DFT results

amorphous InZnO_x (In/Zn = 2/1), 96 O atoms, defect-free, quenched sample 1; LAK on r2SCAN geometries (remark: such values missed their lab check; a learned potential made the glass); mean size of the quadrupole coupling C_Q of ¹⁷O (over all): 2.55 MHz; mean size of the quadrupole coupling C_Q of ¹⁷O (over the 24 bonded to 3 metals): 4.00 MHz; mean size of the quadrupole coupling C_Q of ¹⁷O (over the 67 bonded to 4 metals): 2.10 MHz; mean size of the quadrupole coupling C_Q of ¹⁷O (over the 5 bonded to 5 metals): 1.48 MHz
zirconium mononitride [Fm-3m, No. 225], interstitial F diffusion, under 1 bar of F2, as if the solution stayed dilute and no compound formed; r2SCAN + harmonic transition-state theory (remark: not checked against measurements; beyond the dilute limit, so only a formal value); log10 of the permeability in atoms/(m s) (100 °C): -3.4
a-AlN, reaction Al-N + H2 → Al-H + H-N of one molecule with one Al-N bond, at one 1.79 Å bond picked for a low product, with the attacked Al bonded to 4 N, and the leaving N to 3 Al at angles of 107° and 136° to the bond; r2SCAN+rVV10 (remark: not checked against measurements; a learned potential made the glass; the search is unsure in glasses with a metal); energy of the molecule beside the bond before it reacts (relative to the free gas and the empty glass): 1.23 eV
hexagonal lanthanum(III) oxide [P-3m1, No. 164], H at an interstitial site, charge -1; DFT-r2SCAN (remark: such values missed their lab check, which had only other elements); initial-state La 3d binding-energy shift from the perfect crystal (mean over 6 atoms 2.7 Å from the defect's centre): 0.00 eV; initial-state La 3d binding-energy shift from the perfect crystal (mean over 6 atoms 4.9 Å from the defect's centre): -0.22 eV
gaseous CH3CH(CH3)CH(CH3)CH3, 10 Pa in 100 Pa of N2; unimolecular rate theory on ωB97M-V//PBE0-D3(BJ) (remark: this method missed its lab check on main-group rates; faster routes may be missing); log10 of an upper bound on the total one-step unimolecular decomposition rate in s⁻¹ (100 °C): -27.6; log10 of an upper bound on the total one-step unimolecular decomposition rate in s⁻¹ (200 °C): -17.4; log10 of an upper bound on the total one-step unimolecular decomposition rate in s⁻¹ (300 °C): -10.7; log10 of an upper bound on the total one-step unimolecular decomposition rate in s⁻¹ (400 °C): -6.0; temperature at which an upper bound on the total one-step unimolecular decomposition rate reaches 0.01 s⁻¹: 520 °C
amorphous GaZnO_x (Ga/Zn = 2/1), Ga atom (bonded to 4 O; 3.59 Å from the defect) at interstitial H (charge -1; as a hydroxyl; nearest metals Ga at 2.5 Å, Ga at 2.5 Å, Zn at 2.6 Å, Zn at 2.7 Å and Ga at 3.1 Å); LAK on r2SCAN geometries (remark: such values missed their lab check; a learned potential made the glass; metals trap two of the electrons, and in HSE06 such forms are almost never as stable as charge +1; includes a lasting rearrangement of the glass); quadrupole coupling C_Q of ⁷¹Ga: -14.0 MHz
tetragonal SrTiO3 [I4/mcm], Cu on Ti's site, charge -1, spin 1, about C1 symmetry, nucleus: Ti with 6 O at 1.87 to 2.04 Å, 3.85 Å from the atom with the most spin, mean of 3 alike; DD-PBE0 on HSE06 geometries (remark: some of the distortion may be the host's own); net spin on the atom (in its Voronoi cell): 0.014 electrons
4H-SiC(0001), with one H on each top Si atom, after adsorbing 6.1 O per nm², reaction O(g) → O(surface), 0.98 nm² cell; r2SCAN+rVV10 (remark: this method missed its lab check on metals; a rebuilt layer, which a real surface needn't reach; on the hexagonally stacked one of this polytype's two terraces; this coverage is unstable against its neighbours, or a lower structure was missed); mean reaction energy (from zero up to this coverage): -6.69 eV
substrate-free Hf0.5Zr0.5O2 film with a thickness of 6 cation layers, cut parallel to the (010) plane of the polar Pca21 crystal, polar axis c, Hf and Zr in alternate planes, with 1 HCl taken up on each face per 27 Å² cell; r2SCAN+rVV10 (remark: the same calculation in HSE06 missed its lab check; sensitive to the arrangement of H; the k-mesh can miss a band edge); ionisation energy (from the bulk band edge, mean of both faces): 8.27 eV
amorphous InGaZnO4, In atom (bonded to 5 O; to 6 O without the defect; 2.33 Å from the defect) at an O vacancy (charge +2; the missing O was bonded to 1 In, 2 Ga and 1 Zn; nearest metals In at 2.3 Å, Zn at 2.3 Å, Ga at 2.4 Å, Ga at 2.7 Å and Ga at 2.9 Å); DFT-r2SCAN (remark: not checked against measurements; a learned potential made the glass; includes a lasting rearrangement of the glass; without the cell's charged background, about 0.2 eV higher per unit of positive charge; with the core hole its sign may differ); initial-state In 1s binding-energy shift (relative to its element's mean in the defect-free film): 0.29 eV; initial-state In 1s binding-energy shift (relative to the same atom without the defect): 0.31 eV
low-cristobalite SiO2(101) carrying 4.9 single silanol (≡Si–OH) sites per nm², etch step (*O)3Si(NH2) + HF(g) + H2O(g) → (*O)2SiF(NH2) + *OH + H2O(g) (HF breaking the Si-O back bond, with H2O as the proton's relay), 1.63 nm² cell; rev-vdW-DF2//r2SCAN+rVV10 (remark: r2SCAN+rVV10 missed its lab check on barriers; a better way to the gas may need less); overall barrier (largest rise from any state to a later one, desorption included): 1.58 eV
amorphous InZnO_x (In/Zn = 1/3), Zn atom (neighbours O at 1.95, 1.95 and 2.00 Å; H at 1.58 Å; nearest metal Zn at 2.83 Å; 1.58 Å from the defect) at an O vacancy holding two H (charge 0; as two H on metals; the missing O was bonded to 1 In and 3 Zn; nearest metals Zn at 1.9 Å, Zn at 2.1 Å, Zn at 2.2 Å, In at 2.3 Å and Zn at 3.0 Å); DFT-r2SCAN (remark: such values missed their lab check; a learned potential made the glass; the sign means little, as η is near 1); quadrupole coupling C_Q of ⁶⁷Zn: 18.5 MHz; field-gradient asymmetry η: 0.94